Simulation summary

| Formula | Space group | System | Theory | Remark | Result |
|---|---|---|---|---|---|
| HfNbCN | #123 | (110) slab, 11.2 Å film | DFT-PBE | - | surface energy 1.45 J/m^2 |
| monoclinic LaTaO4 | - | neutral Ta vacancy defect, 24-atom cell, from the pure elements | SevenNet-l3i5+D3(BJ) (machine-learned potential) | - | formation enthalpy 13.77 eV |
| MnFeCo | #156 | (11-20) slab, 4.8 Å film | DFT (LDA) | doubtful | surface energy 3.69 J/m^2 |
| HfTiGa2As2 | C2 | - | DFT-PBEsol | without LO-TO splitting | highest Γ-point phonon frequency 265 cm^-1 |
| MoGeSi | #107 | (100) slab, 6.6 Å film | DFT-PBE | - | vacuum work function 4.62 eV |
| C15b MgCu4Sn | - | In at the Mg position, 1 in 4 | DFT (r2SCAN) | - | substitution energy E_sub 0.85 eV |
| In6TeSSe4 | #8 | freestanding sheet, 1 layer | r²SCAN+D4 | doubtful | electron affinity (EA) 4.08 eV |
| Ga3AlN2P2 | P3m1 | - | hybrid DFT (HSE06) | doubtful: the step to a band edge, which was taken from another method's bands, may not hold here | computed energy gap between occupied and unoccupied states 0.000 eV |
| HfZr2N3 | #139 | (001) slab, 13.7 Å film | WC | - | N(E) within ~0.2 eV of EF 0.328 states/eV per atom |
| fcc Ag | - | (111) slab, 4.8 Å film | PBE+D3(BJ) | doubtful | N(E) within ~0.2 eV of EF 0.300 states/eV per atom |
| GaAlSb2 | #156 | neutral Ga-on-Sb antisite (next to 3 Al and 1 Ga), 36-atom cell | DFT-PBEsol | - | computed energy gap between occupied and unoccupied states 0.000 eV |
| HfZrCN | #160 | Na at the Hf position, 1 in 7 | vdW-DF-cx | doubtful: it includes the strain energy of another functional's geometry | substitution energy E_sub 4.35 eV |
| Sn3PbSe4 | Pm-3m | - | DFT (r2SCAN) | - | mixing energy relative to PbSe and SnSe in the Fm-3m structure 6.203 meV atom⁻¹ |
| orthorhombic NiGe | Pnma | (010) surface, 8.6 Å film | DFT-PBEsol | - | surface energy 1.75 J/m^2 |
| ZrTi4N5 | #12 | (100) slab, 13.1 Å film | DFT (r2SCAN) | - | vacuum work function 3.82 eV |
| V2InB2 | Cmmm | - | SevenNet-0 (machine-learned potential) | doubtful: it relaxed to a cell whose proportions differ from the given one's by over 8% | average volume per atom 11.6 Å³ per atom |
| FeNiB2 | - | (010) thin film, about 7 Å thick (on the ordered crystal's own axes), with Co for the outermost Fe | DFT-PBE | - | N(E) within ~0.2 eV of EF 0.534 states/eV per atom; electron spin polarization in an energy window around EF -8.51 %; maximum local spin moment 1.066 μ_B |
| Cs4IBr3 | Im-3m | - | DFT-PBE | - | orientationally averaged effective hole mass (harmonic average) 1.074 mₑ; shear modulus (VRH average) 6.24 GPa; VRH Young's modulus 15.85 GPa; Γ-point frequency of the computational cell's topmost phonon branch 73.44 cm^-1; mixing energy relative to CsBr and CsI in the Pm-3m structure 10.41 meV atom⁻¹; Poisson's ratio from the Hill-averaged bulk and shear moduli 0.270 |
| BiAsO4 | #88 | (001) slab, 11.6 Å film | PBE+D3 | - | electron affinity (EA) 4.38 eV |
| sinoite (Si2N2O) | - | (010) slab, 11.0 Å film | MACE-MPA-0 (machine-learned potential) | - | surface energy 1.96 J/m^2 |
| MgNiO2 | #166 | (10-10) slab, 3.5 Å film | PBEsol+U | doubtful: it includes the strain energy of another functional's geometry | surface energy 2.11 J/m^2 |
| WMoSSe3 | #8 | neutral Se interstitial, 24-atom cell, from the pure elements | r²SCAN+D3(BJ) | doubtful: it includes the strain energy of another functional's geometry | formation enthalpy 3.72 eV |
| LaYGeI2 | #160 | freestanding sheet, 1 layer | PET-OMAD-S+D3(BJ) (machine-learned potential) | - | enthalpy of formation -1.34 eV/atom |
| Cd2HgZn3Te6 | #156 | - | HSE06@PBE | - | computed largest spacing between adjacent energy levels near the Fermi level 1.165 eV; computed energy gap between occupied and unoccupied states 1.165 eV |
| BP | #194 | freestanding sheet, 2 layers | hybrid DFT (HSE06) | - | electron affinity (EA) 4.67 eV |
| CoCu | #187 | - | optB86b-vdW | doubtful: it includes the strain energy of another functional's geometry | enthalpy of formation 0.16 eV/atom |
| InSe | #58 | - | MACE-MPA-0+D3(BJ) (machine-learned potential) | - | average volume per atom 25.9 Å³ per atom |
| Ge2STe | #8 | (010) slab, 6.0 Å film | DFT-PBEsol | - | average nearest-neighbor distance 2.485 Å; separation of the film's two opposite outermost atomic planes 4.142 Å; minimum nearest-neighbour distance 2.227 Å |
| TiPdSi2 | #11 | (010) slab, 7.0 Å film | WC | - | vacuum work function 4.40 eV |
| B31 NiSi | - | (100) slab, 10.2 Å film | revPBE | doubtful: it includes the strain energy of another functional's geometry | surface energy 2.07 J/m^2 |
| Zn2SO | #156 | - | DFT-PBEsol | - | average volume per atom 15.3 Å³ per atom |
| RbLaAu4O8 | I-4 | neutral O vacancy (site 2 of 2), 28-atom cell, from the pure elements | MACE-MPA-0 (machine-learned potential) | - | formation enthalpy 1.87 eV |